r2SCAN+rVV10 predicts that a film of orthorhombic RuSb2(010) on cubic Rb2PtCl6(100), lattice match 4 has a W_sep of 0.189 J/m2, a shortest film–substrate distance of 2.53 Å and an interfacial dipole shift of 1.01 eV.
r2SCAN+rVV10 gives a film of CrB-type TaB(010) on cubic TiN(100) a W_sep of 2.81 J/m2, a shortest film–substrate distance of 2.25 Å and a work function of TaB minus that of TiN of 1.68 eV.
r2SCAN+rVV10 gives Al3Sc(111) on Ta2C(01−12) (anti-CdI2 structure) a W_sep of 2.90 J/m2, a work of adhesion (limited to the metal's work of cohesion) of 2.90 J/m2, a contact angle of 21.2 deg and an interface distance d_int of 1.95 Å.
r2SCAN+rVV10 gives a film of cubic CoGa(111) on monoclinic La2Si2O7(001), lattice match 2 (remark: this method failed a lab check: work of separation) a W_sep of 1.32 J/m2.
r2SCAN+rVV10 gives a film of monoclinic Bi2Se3O10(100) on chalcopyrite CaGeN2(110) a W_sep of 1.28 J/m2, a shortest film–substrate distance of 1.80 Å and an interfacial dipole shift of 2.27 eV.
r2SCAN+rVV10 gives a film of cubic LiCl(100) on cubic InP(100) a W_sep of 0.283 J/m2, a shortest film–substrate distance of 2.68 Å and an interfacial dipole shift of -0.226 eV.
r2SCAN+rVV10 predicts that P-3m1 MgCl2(0001) on P63/mmc InSe(0001), fit 2 has a W_sep of 0.174 J/m2, a shortest film–substrate distance of 3.54 Å and an interfacial dipole shift of -0.0517 eV.
r2SCAN+rVV10 predicts that a film of spinel Co3O4(110) on cubic GaAs(110) has a W_sep of 1.35 J/m2, a shortest film–substrate distance of 1.91 Å and an interfacial dipole shift of -0.144 eV.
r2SCAN+rVV10 gives a film of tetragonal NdOBr(001) on cubic Ge(100) a W_sep of 0.329 J/m2, a shortest film–substrate distance of 3.61 Å and an interfacial dipole shift of 0.542 eV.
r2SCAN+rVV10 predicts that a film of hexagonal AuSn(10-11) on half-Heusler YNiSb(100) (remark: this method failed a lab check: work of separation) has a W_sep of 1.89 J/m2.
r2SCAN+rVV10 predicts that a film of cubic InSb(110) on tetragonal ZnSnP2(110) has a W_sep of 0.834 J/m2, a shortest film–substrate distance of 2.54 Å and an interfacial dipole shift of -0.618 eV.
r2SCAN+rVV10 gives a film of cubic TiN(100) on trirutile ZnSb2O6(100) (remark: this method failed a lab check: work of separation) a W_sep of 2.62 J/m2.